First-principles data

DD-RSH-CAM gives interstitial N (N_i) in ZnInGaO4 [R3m, no. 160] (remark: a lower state may be missing; the host's gap may be too wide; this method missed its lab check) a (+3/+2) defect level above the top of the valence band of 2.01 eV, a (+3/+2) defect level below the bottom of the conduction band of 2.46 eV, a (+2/+1) defect level above the top of the valence band of 2.68 eV, a (+2/+1) defect level below the bottom of the conduction band of 1.78 eV, a (+1/0) defect level above the top of the valence band of 3.41 eV and a (+1/0) defect level below the bottom of the conduction band of 1.06 eV.

r2SCAN gives an O atom (neighbours Zn at 2.02 Å (which has 4 O), In at 2.09 Å (6 O), Zn at 2.09 Å (5 O), In at 2.16 Å (5 O); 2.66 Å from the defect) at interstitial H (charge 0; as H on metal; nearest metals Zn at 1.7 Å, In at 2.1 Å, Zn at 3.0 Å, Zn at 3.3 Å and In at 3.4 Å) in indium zinc oxide (amorphous, 2 In per 1 Zn) (remark: a learned potential made the glass; the structure isn't a minimum in HSE06; this form is never the stable one in HSE06) a s-orbital spin population in the atom's PAW sphere of 0.002 electrons and a p component of the local spin magnetization in the PAW sphere of 0.071 electrons.

LAK on r2SCAN geometries gives an O atom (bonded to 4 In at 2.15 to 2.28 Å) in a-In2O3 (pristine structure from quench run 4) (remark: such values missed their lab check; a learned potential made the glass) a nuclear quadrupole coupling constant C_Q of ¹⁷O of 1.89 MHz.

r2SCAN predicts that a Ga atom (bonded to 4 O at 1.79 to 1.89 Å) in amorphous phase of In-Ga-Zn-O with 5:1:6 cation stoichiometry (pristine structure from quench run 3) (remark: such values missed their lab check; a learned potential made the glass) has a ⁷¹Ga quadrupole coupling C_Q (eQV_zz/h) of 31.2 MHz and a quadrupole asymmetry parameter η of 0.14.

r2SCAN+rVV10 on rev-vdW-DF2 geometries predicts that an ordered monolayer of the alkyne C8H6 (R-C≡CH → RCC* + ½ H2, R = phenyl) on clean Cu(111) (surface density 4.55 molecules per nm², 2 in each cell) (remark: not checked against measurements) has a grafting energy per molecule from the vapour onto the ungrafted surface (favourable when negative) of -1.33 eV and a Φ_bare of 4.96 eV.

B2GP-PLYP-D3(BJ)//ωB97X-D3(BJ) predicts that the gas-phase dissociative electron attachment e⁻ + AlCl3(SMe2) → AlCl2(SMe2) + Cl⁻ (remark: not checked against measurements) has a thermodynamic threshold energy at 0 K of 1.72 eV.

rev-vdW-DF2//r2SCAN+rVV10 gives (cyclopentadienyl)trimethoxohafnium adsorbed on a full inhibitor layer of bis(dimethylamino)dimethylsilane (bound by SiMe2(NMe2)2 + H* → SiC4H12N* + C2H7N; 1.7 per nm²) on non-crystalline HfO2 with 6.7 surface OH groups per square nanometer (simulation cell cross-section 1.19 nm²) (remark: not checked against measurements; one patch of a glass that a learned potential made) a non-dissociative adsorption energy (negative if bound) of -0.70 eV.

r2SCAN predicts that an O atom (bonded to 2 In, 1 Ga and 1 Zn; 3.39 Å from the defect) at an O vacancy (charge +2; the missing O was bonded to 2 In and 1 Ga; nearest metals Ga at 2.4 Å, In at 2.6 Å, Ga at 3.2 Å, In at 3.3 Å and Zn at 3.4 Å) in amorphous In-Ga-Zn oxide (In:Ga:Zn = 3:1:2) (remark: not checked against measurements; a learned potential made the glass; without the cell's charged background, about 0.2 eV higher per unit of positive charge; with the core hole its sign may differ) has an O 1s binding energy shift without final-state effects, relative to the O average in the defect-free film of 0.58 eV and an O 1s binding energy shift in the initial-state approximation, relative to the same atom without the defect of 0.08 eV.

r2SCAN on HSE06 geometries gives interstitial Fe (Fe_i) in c-Si (charge +1, spin 3/2, about C3v symmetry, nucleus: Si with 4 Si at 2.33 to 2.35 Å, 4.8 Å from the atom with the most spin) (remark: the isotropic part lacks core polarization) an isotropic part of the ²⁹Si hyperfine tensor of -6.33 MHz and an anisotropic HF interaction constant b for ²⁹Si (defined by A∥ = a + 2b) of -1.84 MHz.

transition-state theory on rev-vdW-DF2//r2SCAN+rVV10 predicts that the reaction [C2H3O2]* + Ru(dmpd)2 → dmpd* + [C2H3O2]Ru(dmpd) (Ru(dmpd)2 = bis(2,4-dimethylpentadienyl)ruthenium) at a full inhibitor layer of acetic acid (bound by AcOH + NH2* → C2H3O2* + NH3; 4.3 per nm²) on a-Si3N4 slab terminated by NH2 (4.3 nm⁻²) and NH (4.3 nm⁻²) (at a gas pressure of 10 Pa, in a 1.16 nm² simulation cell) (remark: not checked against measurements; from a constrained structure, not a true saddle; its edge-sharing tetrahedra may be unusually reactive; one patch of a glass that a learned potential made; the slab has a lower form; with estimated vibrations) has a log10 of the rate constant from the adsorbed state in s⁻¹ at 250 °C of -40.5.

r2SCAN+rVV10 gives RuCpEt(CO)2 adsorbed on amorphous SiO2 with 4.1 F per nm² (coverage 0.69 per nm², intact) (remark: one small patch, and a learned potential made the glass; the surface is metastable, as it has a lower form) a Bader net charge on the adsorbed molecule or its fragments of 0.02 e and an adsorbate-induced shift of the vacuum level of -0.17 eV.

scalar-relativistic LDA predicts that an isolated system of one neutral barium atom and one neutral hafnium atom (lowest-lying state found, measured from the free-atom dissociation limit) (remark: not checked against measurements) has an interaction energy ΔE_int at 0.9 Å of 473.4 eV and an interaction energy ΔE_int at 1 Å of 301.8 eV.